First-principles data

Within optB88-vdW//r2SCAN+rVV10, tetrakis(ethylmethylamido)hafnium adsorbed on clean Co(0001) (slab cell with a surface area of 1.47 nm²) (remark: not checked against measurements) is found to have a molecular adsorption energy (negative if bound) of -2.28 eV. Within rev-vdW-DF2//r2SCAN+rVV10, isopropoxodimethylaluminium adsorbed on a full inhibitor layer of butanethiol (bound by BuSH → C4H9S* + ½ H2; 6.1 per nm²), less one molecule per cell, on clean W(110) (slab cell with a surface area of 1.48 nm²) (remark: not checked against measurements; the reference layer relaxed to a lower form) is found to have a molecular adsorption energy (negative if bound) of -0.50 eV. The reaction [C3H4F3S]* + HfCl4 → Cl* + [C3H4F3S]HfCl3 at a full inhibitor layer of CF3C2H4SH (bound by CF3C2H4SH → C3H4SF3* + ½ H2; 5.7 per nm²) on clean Ru(0001) (supercell area 1.57 nm², p_gas = 10 Pa) was studied in transition-state theory on optB88-vdW//r2SCAN+rVV10 (remark: not checked against measurements; an inhibitor lifts off the surface, over an unknown barrier; from a constrained structure, not a true saddle; includes a rearrangement of the surface; the top may be a constrained point on the way into the layer; with estimated vibrations), where its log10 of the net rate per site in s⁻¹, ignoring competing reactions (150 °C) equals -25.2, its log10 of the net rate per site in s⁻¹, ignoring competing reactions (250 °C) equals -20.4 and its log10 of the net rate per site in s⁻¹, ignoring competing reactions (350 °C) equals -17.2. The reaction O-[C3H9Si]* + HfCl4 → O-HfCl3* + [C3H9Si]Cl at a full inhibitor layer of (dimethylamino)trimethylsilane (bound by SiMe3(NMe2) + H* → SiC3H9* + C2H7N; 3.4 per nm²), less one molecule per cell, on (OH + H)/Si(100)-(2×1) (1 OH and 1 H per dimer, all OH on the same side of the row) (slab cell with a surface area of 1.18 nm²) was studied in HSE06-D3(BJ)//r2SCAN+rVV10 (remark: not checked against measurements), where its transition-state energy (relative to the separated reactants) equals 1.04 eV, its activation barrier (from the adsorbed state) equals 2.18 eV, its reaction energy (from the separated reactants to the adsorbed products) equals -1.05 eV and its reaction energy (from the separated reactants to the separated products) equals -0.63 eV. Within transition-state theory on optB88-vdW//r2SCAN+rVV10, the reaction Si(NCO)4 → Si(NCO)3* + NCO* at a full inhibitor layer of aniline (bound by aniline → C6H6N* + ½ H2; 5.4 per nm²), less one molecule per cell, on bare Cu(111) (1.48 nm² cell, gas at 10 Pa) (remark: not checked against measurements; a higher saddle may lie on the way; a surface atom is drawn up, over an unknown barrier; an unconfirmed saddle; with estimated vibrations) is found to have a log10 of the rate constant of the reaction from the adsorbed state in s⁻¹ (250 °C) of -12.9. Within transition-state theory on optB88-vdW//r2SCAN+rVV10, the reaction O-H* + Ni(dmap)2 → O-Ni(dmap)* + Hdmap (Ni(dmap)2 = bis(1-dimethylamino-2-propoxo)nickel) at a full inhibitor layer of (dimethylamino)trimethylsilane (bound by SiMe3(NMe2) + H* → SiC3H9* + C2H7N; 2.8 per nm²), less one molecule per cell, on a-SiO₂ with a surface OH coverage of 4.1 per nm² (supercell area 1.45 nm², p_gas = 10 Pa) (remark: not checked against measurements; its electronic state is in doubt; no saddle was found; one patch of a glass that a learned potential made; the products lie above the transition state; the slab has a lower form; with estimated vibrations) is found to have a log10 of the net rate per site in s⁻¹, ignoring competing reactions (150 °C) of -1.1, a log10 of the net rate per site in s⁻¹, ignoring competing reactions (250 °C) of 0.2 and a log10 of the net rate per site in s⁻¹, ignoring competing reactions (350 °C) of 1.0. The reaction Hf(NO3)4 → Hf(NO3)3* + NO3* at a full inhibitor layer of (dimethylamino)trimethylsilane (bound by SiMe3(NMe2) + H* → SiC3H9* + C2H7N; 2.5 per nm²) on a-HfO₂ with a surface OH coverage of 6.7 per nm² (supercell area 1.19 nm², p_gas = 10 Pa) was studied in transition-state theory on r2SCAN+rVV10 (remark: not checked against measurements; from a constrained structure, not a true saddle; one patch of a glass that a learned potential made; the product can fall back, so it assumes a further step that takes 1 s; the top may be a constrained point on the way into the layer; the top of the way in, as none of the reaction's own was located; with estimated vibrations), where its log10 of the net rate per site in s⁻¹, ignoring competing reactions (150 °C) equals -4.3, its log10 of the net rate per site in s⁻¹, ignoring competing reactions (250 °C) equals -6.5 and its log10 of the net rate per site in s⁻¹, ignoring competing reactions (350 °C) equals -8.0. Within transition-state theory on rev-vdW-DF2//r2SCAN+rVV10, the reaction Ta(NtBu)(NMe2)3 → Ta(NtBu)(NMe2)2* + NMe2* (Ta(NtBu)(NMe2)3 = (tert-butylimido)tris(dimethylamido)tantalum) at a full inhibitor layer of butanethiol (bound by BuSH → C4H9S* + ½ H2; 5.9 per nm²), less one molecule per cell, on clean Mo(110) (supercell area 1.54 nm², p_gas = 10 Pa) (remark: not checked against measurements; from a constrained structure, not a true saddle; its electronic state is in doubt; the final products' energy is unknown; the inhibitors move aside, over an unknown barrier; with estimated vibrations) is found to have a log10 of the net rate per site in s⁻¹, ignoring competing reactions (150 °C) of -72.7, a log10 of the net rate per site in s⁻¹, ignoring competing reactions (250 °C) of -60.0 and a log10 of the net rate per site in s⁻¹, ignoring competing reactions (350 °C) of -51.4. The reaction MoCl5 → MoCl4* + Cl* at a full inhibitor layer of bis(dimethylamino)dimethylsilane (bound by SiMe2(NMe2)2 → SiC4H12N* + C2H6N*; 1.3 per nm²), less one molecule per cell, on clean C54-TiSi₂(001) (supercell area 1.57 nm², p_gas = 10 Pa) was studied in transition-state theory on r2SCAN+rVV10 (remark: not checked against measurements; its electronic state is in doubt; the product can fall back, so it assumes a further step that takes 1 s; the slab has a lower form; with estimated vibrations), where its log10 of the net rate per site in s⁻¹, ignoring competing reactions (250 °C) equals 2.8, its log10 of the net rate per site in s⁻¹, ignoring competing reactions (400 °C) equals 2.6 and its log10 of the net rate per site in s⁻¹, ignoring competing reactions (550 °C) equals 2.5. The reaction C5H7N2* + H2 → IMe + H* at a full inhibitor layer of 1,3-dimethylimidazol-2-ylidene (bound by IMe → C5H7N2* + ½ H2; 3.4 per nm²) on TiN (100), bare (supercell area 1.78 nm², p_gas = 10 Pa) was studied in transition-state theory on optB88-vdW//r2SCAN+rVV10 (remark: r2SCAN+rVV10 missed its lab check on layers' densities and losses; a higher saddle may lie on the way), where its log10 of the net rate per site in s⁻¹, ignoring competing reactions (150 °C) equals -15.0, its log10 of the net rate per site in s⁻¹, ignoring competing reactions (250 °C) equals -10.4, its log10 of the net rate per site in s⁻¹, ignoring competing reactions (350 °C) equals -7.3 and its log10 of the net rate per site in s⁻¹, ignoring competing reactions (450 °C) equals -5.2. The reaction Ru(tmm)(CO)3 → C7H5O3Ru* + H* (by C-H scission, and then H2O leaves to the gas; Ru(tmm)(CO)3 = tricarbonyl(trimethylenemethane)ruthenium) at a full inhibitor layer of aniline (bound by aniline + OH* → C6H6N* + H2O; 3.6 per nm²) on Co native oxide surface model: wurtzite CoO(0001), 5.7 OH/nm², all bridging (supercell area 1.40 nm², p_gas = 10 Pa) was studied in transition-state theory on optB88-vdW//r2SCAN+rVV10 (remark: not checked against measurements; an upper limit; assumes that the by-product leaves freely; from a constrained structure, not a true saddle; other bonds change too; the final products' energy is unknown; the product isn't quite the equation's; this method nearly closes the oxide's gap; with estimated vibrations), where its log10 of the net rate per site in s⁻¹, ignoring competing reactions (150 °C) equals -12.9, its log10 of the net rate per site in s⁻¹, ignoring competing reactions (250 °C) equals -10.6 and its log10 of the net rate per site in s⁻¹, ignoring competing reactions (350 °C) equals -9.0. Within transition-state theory on rev-vdW-DF2//r2SCAN+rVV10, the reaction O-[C3H9Si]* + HfCl4 → O-HfCl3* + [C3H9Si]Cl at a full inhibitor layer of (dimethylamino)trimethylsilane (bound by SiMe3(NMe2) + H* → SiC3H9* + C2H7N; 2.3 per nm²) on rutile SnO₂(110), hydroxylated (terminal OH: 4.7 nm⁻², bridging OH: 4.7 nm⁻²) (supercell area 1.29 nm², p_gas = 10 Pa) (remark: not checked against measurements; from a constrained structure, not a true saddle; sensitive to the slab's thickness; the top may be a constrained point on the way into the layer; with estimated vibrations) is found to have a Arrhenius activation energy of the reaction from the adsorbed state (250 °C) of 1.44 eV, a log10 of the rate constant of the reaction from the adsorbed state in s⁻¹ (250 °C) of -2.2, a log10 of the reverse rate constant in s⁻¹ (250 °C) of 2.4 and a log10 of the reaction probability per collision (250 °C) of -17.4.